When an In atom (bonded to 5 O; to 6 O without the defect; 2.45 Å from the defect) at an O vacancy holding one H (charge +1; as H on metal; the missing O was bonded to 3 In and 1 Ga; nearest metals Ga at 1.9 Å, In at 2.5 Å, In at 2.5 Å, In at 2.6 Å and Ga at 3.3 Å) in low-density amorphous InGaZnO₄ (5.53 g/cm³) is calculated with HSE06 on r2SCAN geometries (remark: such values missed their lab check, which had only other elements; a learned potential made the glass), the ¹¹⁵In quadrupole coupling C_Q (eQV_zz/h) is 440 MHz.
We ran r2SCAN+rVV10 on polar orthorhombic (Pca21) Hf0.5Zr0.5O2 with Gd on 6.25% of the cation sites and compensating vacancies on 1.56% of the O sites ((111) film at +2% biaxial strain, one quasi-random Hf15Zr15Gd2O63 cell, uniform polarization reversal with oxygen crossing the cation planes, through Pbcm) (remark: this method missed its lab check; real films switch at far lower fields) and found that its E_c (intrinsic, max. path slope, forward) is 18.6 MV/cm and its theoretical intrinsic coercivity from the steepest slope of the polarization-reversal path, backward is 17.0 MV/cm.
When near-interfacial H_i defect in an a-Al₂O₃/a-SiO₂ stack (3.6 Å into the amorphous SiO2 from interface 2, bonded to 1 O at charge +1, bonded to 1 Si at charge -1, Fermi level at the VBM of amorphous Al2O3, against H2 molecules) is calculated with r2SCAN meta-GGA (remark: one site in one model; a lower state of another sort isn't counted; not checked against measurements), the ΔH_f (q = 0) is 2.27 eV.
When RuF₅* + Si(CH₃)₃* → RuF₄* + SiF(CH₃)₃* on Ru(0001) is calculated with optB88-vdW//rev-vdW-DF2 (remark: this method puts whole depositions too far uphill), the energy of reaction with all species adsorbed separately is -0.90 eV.
When P substituting for Al (PAl) in zincblende aluminum arsenide (F4̄3m) (neutral) is calculated with DFT (PBEsol) (remark: from a small supercell, whose images affect the defect strongly), the d_P–As (4 nearest As) is 2.51 angstrom.
We ran transition-state theory on HSE06-D3(BJ)//r2SCAN+rVV10 with a CCSD(T) cluster correction on the etch step (*O)3SiBr + HF(g) → (*O)2SiBrF + *OH (HF breaking the Si-O back bond) on OH-terminated SiO₂(101) (α-cristobalite, single silanols, 4.9 OH nm⁻²) (1.63 nm² cell) (remark: r2SCAN+rVV10 missed its lab check on barriers) and found that its log10 of the elementary-step rate per free surface site in s⁻¹ from the gas at p = 1 Torr and T = 25 °C is -17.8, its log10 of the elementary-step rate per free surface site in s⁻¹ from the gas at p = 1 Torr and T = 250 °C is -9.2, its log10 of the elementary-step rate per free surface site in s⁻¹ from the gas at p = 1 Torr and T = 600 °C is -4.6, its log10(k/s⁻¹) for barrier crossing from the adsorbed state at 25 °C is -16.5, its log10(k/s⁻¹) for barrier crossing from the adsorbed state at 250 °C is -4.2 and its log10(k/s⁻¹) for barrier crossing from the adsorbed state at 600 °C is 2.3.
When a C atom (bonded to H and 2 C, and to Ni of the surface; one of 4 alike) of intact adsorbed CpH on clean (110)-oriented NiAl surface (coverage 1.08 per nm²) is calculated with r2SCAN ΔSCF on r2SCAN+rVV10 geometries (remark: not checked against measurements), the core-level C 1s binding-energy shift (relative to C bonded to H and 2 C in gaseous CpH, 1.35 and 1.49 Å from its heavy neighbours, after adding the adsorbate-free surface's work function) is -0.98 eV, the initial-state part of the C 1s shift (relative to C bonded to H and 2 C in gaseous CpH, 1.35 and 1.49 Å from its heavy neighbours, after adding the adsorbate-free surface's work function) is 2.00 eV and the final-state (screening) part of the C 1s shift (relative to C bonded to H and 2 C in gaseous CpH, 1.35 and 1.49 Å from its heavy neighbours, after adding the adsorbate-free surface's work function) is -2.98 eV.
When zb-ZnO:Cd with Cd on 8.33% of cation sites (stress-free, one quasi-random Zn44Cd4O48 cell) is calculated with r2SCAN+rVV10, the unit-cell volume per cation site is 24.00 Å^3.
We ran r2SCAN-D4//ωB97X-D3(BJ) on dissociative electron capture by gaseous ZrF(OH)₃ to form the ZrF(OH)₂⁻ anion and neutral OH (remark: not checked against measurements) and found that its minimum energy thermochemically required for the reaction at 0 K is 4.93 eV.
We ran r2SCAN+rVV10 on the reaction C=C + H2O → C(OH)-CH of one molecule with one C=C bond in hydrogenated amorphous carbon (a-C:H) with 36% H (modelled as C96H54) (at one 1.37 Å bond picked for a low product, with the attacked C bonded to 1 H and 2 C, and the double bond's other C to 3 C at angles of 108° and 127° to the bond, with the molecule beside it, before it reacts) (remark: the glass is a bond-switching model) and found that its q_Bader(attacked C) is 0.06 e, its Bader charge of the double bond's other C is -0.10 e, its QTAIM charge of the molecule's O atom is -1.22 e and its Bader charge on the transferred H atom is 0.61 e.
We ran DFT (PBEsol) on Be/Sn co-substituted wurtzite AlN with cation-site fractions of 8.33% Be and 8.33% Sn (stress-free, one quasi-random Al40Be4Sn4N48 cell) (remark: the same calculation in r2SCAN+rVV10 missed its lab check) and found that its electromechanical coupling factor kt² is 8.0 %.
We ran r2SCAN meta-GGA on W substituting for Rh at the Σ3 (111)[1-10] symmetric tilt grain boundary in CsCl-type RhAl (one solute atom per 0.61 nm²) (remark: not checked against measurements) and found that its min E_seg vs. substitutional solute in bulk RhAl (E_seg < 0: segregation favored) is -0.85 eV.
We ran HSE06 (relaxed in HSE06) on an interstitial H2 molecule in amorphous In-Zn oxide (In:Zn = 2:1) (remark: a learned potential made the glass; not checked against measurements; only 4 of 8 sites gave a value) and found that its standard deviation over sites beside voids of the lowest single-hop barrier (charge 0, from one H on metal and a hydroxyl to H2) is 0.32 eV, its σ of the lowest single-step E_a over void-adjacent sites (H₂ → M–H + O–H, q = 0) is 0.11 eV and its σ(min. single-hop E_a) over void-adjacent sites (H₂ migration, q = 0) is 0.31 eV.
When an O atom (neighbours Ga at 1.85 Å (which has 5 O), In at 2.13 Å (5 O), In at 2.20 Å (5 O), In at 2.21 Å (6 O); 2.43 Å from the defect) at interstitial H (charge -1; as H on metal; nearest metals In at 2.0 Å, In at 2.0 Å, In at 2.5 Å, In at 3.0 Å and Zn at 3.1 Å) in a-InGaZnO (In:Ga:Zn = 10:1:1) is calculated with LAK ΔSCF on r2SCAN geometries (remark: not checked against measurements; a learned potential made the glass; usually not the lowest form at this charge; without the cell's charged background, about 0.2 eV higher per unit of positive charge), the O 1s core-level shift (CLS) from the mean O binding energy in the pristine film is -0.08 eV.
We ran CCSD(T)//ωB97X-D3(BJ) on the gas-phase DEA channel SnH₃(CF₃) + e⁻ → SnH₃ + CF₃⁻ (remark: not checked against measurements) and found that its minimum energy thermochemically required for the reaction at 0 K is 1.12 eV.
We ran transition-state theory on rev-vdW-DF2//r2SCAN+rVV10 on the reaction Mo(NMe2)4 → Mo(NMe2)3* + NMe2* (Mo(NMe2)4 = tetrakis(dimethylamido)molybdenum) at a full inhibitor layer of butanethiol (bound by BuSH → C4H9* + S* + ½ H2; 2.7 per nm²), less one molecule per cell, on clean (110) surface of tungsten (1.48 nm² cell, gas at 10 Pa) (remark: not checked against measurements; from a constrained structure, not a true saddle; its electronic state is in doubt; the inhibitors move aside, over an unknown barrier; the top may be a constrained point on the way into the layer; with estimated vibrations) and found that its log10 of the rate constant from the adsorbed state in s⁻¹ at 250 °C is -3.9.
We ran DFT-LDA on Lu- and Nb-codoped o-HfO₂ (Pca2₁), Lu at 6.25% and Nb at 6.25% of the cation sublattice (stress-free, one quasi-random Hf28Lu2Nb2O64 cell, uniform polarization reversal with oxygen crossing the cation planes, through Pbcm) (remark: the same calculation in r2SCAN+rVV10 missed its lab check; real films switch at far lower fields) and found that its E_c (intrinsic, max. path slope, forward) is 18.2 MV/cm and its theoretical intrinsic coercivity from the steepest slope of the polarization-reversal path, backward is 18.2 MV/cm.
When the MoCl₅···Si(OCH₃)(OSiH₃)₃ reactant complex leading to Mo(OSi(OSiH₃)₃)Cl₄ and CH₃Cl in the gas phase (doublet; second reactant: a molecular model of a methoxy group; surface modeled: silica) is calculated with ωB97M-V//ωB97X-D3(BJ) (remark: not checked against measurements), the ΔH(298 K) relative to separated reactants is -66.0 kJ/mol.
When the bimolecular gas-phase abstraction step H + WF₆ → WF₅ + HF is calculated with PBE0-D3(BJ)//ωB97X-D3(BJ) (remark: the same calculation in ωB97M-V missed its lab check on activation energies; strong spin-orbit coupling is left out), the Δ‡H at 298 K (doublet PES, referenced to separated reactants) is 52.0 kJ/mol.
We ran r2SCAN meta-GGA on the (211) TB in C11b WSi₂ and found that its largest interstitial void radius, measured to the nearest nucleus is 2.23 angstrom.
When an Al dangling bond (backed by three N) (charge 0; spin moment 1 μB; 0.7 Å into the Al0.25Ga0.75N from the interface at the metal face (0001) of Al0.25Ga0.75N; nearest its centre are Al at 0.0 Å, N at 1.9 Å and N at 1.9 Å) in a stack of Al₀.₂₅Ga₀.₇₅N/Si₃N₄ heterostructure formed on the polar surfaces of Al₀.₂₅Ga₀.₇₅N is calculated with PBEsol on HSE06 geometries (remark: atoms' shifts narrowly missed their lab check; one small model of the interface), the initial-state contribution to the defect-induced Al 2p binding-energy shift of an atom 0.0 Å from the defect's center is 0.51 eV, the initial-state N 1s BE shift due to the defect for the atom with the lower of 2 distinct values 1.9 Å from its center is 0.03 eV, the initial-state contribution to the defect-induced N 1s binding-energy shift ΔE_B, averaged over 2 atoms 1.9 Å from the defect center (algebraically higher of 2 distinct shifts at that distance) is 0.10 eV, the initial-state contribution to the defect-induced Al 2p binding-energy shift of an atom 3.1 Å from the defect's center is 0.04 eV, the defect-induced initial-state Ga 2p binding-energy shift averaged over 2 atoms 3.1 Å from the defect center is 0.01 eV and the initial-state contribution to the defect-induced N 1s binding-energy shift of an atom 3.2 Å from the defect's center is 0.00 eV.
We ran r2SCAN+rVV10 on the reaction Si-O + HF → Si-F + H-O of one molecule with one Si-O bond in porous OSG (SiCOH) with CH3/Si = 2/3 (Si₂₇C₁₈O₄₅H₅₄ cell) (at one 1.62 Å bond picked as typical, with the attacked Si bonded to 3 O and 1 C, and the leaving O to 2 Si at an angle of 141° to the bond) (remark: this method missed its lab check on reaction energies; the glass is a bond-switching model) and found that its ΔE_rxn (vs. free molecule + empty glass, negative = favourable) is -0.22 eV.
We ran r2SCAN meta-GGA on a Zn atom (bonded to 4 O; 3.51 Å from the defect) at interstitial H (charge -1; as H on metal; nearest metals Zn at 1.7 Å, Zn at 1.8 Å, Zn at 2.6 Å, Zn at 3.3 Å and Zn at 3.3 Å) in amorphous GaZnO_x (Ga/Zn = 1/5) (remark: such values missed their lab check; a learned potential made the glass; usually not the lowest form at this charge) and found that its nuclear quadrupole coupling constant C_Q of ⁶⁷Zn is 7.6 MHz and its asymmetry η_Q of the quadrupole coupling tensor is 0.28.
When the reaction O-H* + Zr(NMe2)4 → O-Zr(NMe2)3* + HNMe2 (Zr(NMe2)4 = tetrakis(dimethylamido)zirconium) at a full inhibitor layer of acetic acid (bound by AcOH + OH* → C2H3O2* + H2O; 4.5 per nm²), less one molecule per cell, on hydroxylated m-ZrO₂(1̄11) surface (4.5 bridging OH/nm²) (1.33 nm² cell, gas at 10 Pa) is calculated with transition-state theory on r2SCAN+rVV10 (remark: not checked against measurements; an unconfirmed saddle; with estimated vibrations), the Arrhenius activation energy referenced to the adsorbed state at 250 °C is 0.02 eV, the log10 of the frequency factor for reaction of the adsorbed molecule in s⁻¹ at 250 °C is 13.1, the log10 of the rate constant from the adsorbed state in s⁻¹ at 250 °C is 12.9, the log k_b (base 10, backward reaction, s⁻¹) at 250 °C is 11.4 and the log10 of the reaction probability at 250 °C is 0.0.